RPBE//rev-vdW-DF2 gives Zn(C₂H₅)₂ adsorbate on Rh(111) predosed with 1.3 hfac per square nanometre (1.57 nm² cell, hfac: hexafluoroacetylacetonate) (remark: the same calculation in rev-vdW-DF2 missed its lab check on clean surfaces; an adsorbed state may be short-lived; it may split as it lands) an adsorption energy (negative if bound) of 0.45 eV.
ωB97M-V//r²SCAN+rVV10 gives adsorbed CF₃ on Si(111):H with every surface Si site bearing one H (coverage 0.87 per nm², intact) (remark: not checked against measurements; at best metastable, as a reacted form is lower in r2SCAN+rVV10; a bond of the surface opens) an adsorption energy (negative if bound) of -0.47 eV.
rev-vdW-DF2 predicts that WO2Cl2 adsorbed on Si-terminated tetragonal WSi2(112) precovered with 12.1 O per nm² (1.24 nm² cell) (remark: this method missed its lab check on clean surfaces; the surface itself rearranges; the layer rearranges into a higher form than its reference, and a lower one may exist; an adsorbed state may be short-lived; it may split as it lands; may include a further rebuilding of the surface) has an adsorption energy (negative if bound) of -1.11 eV and a change in adsorption energy from the clean surface (positive if weaker) of 1.83 eV.
RPBE-D3//r²SCAN+rVV10 predicts that MoO₂Cl₂ adsorbed on the bare a-HfO₂ surface (a = amorphous) (coverage 0.84 per nm², intact) (remark: not checked against measurements; one small patch, and a learned potential made the glass) has an adsorption energy (negative if bound) of -2.38 eV.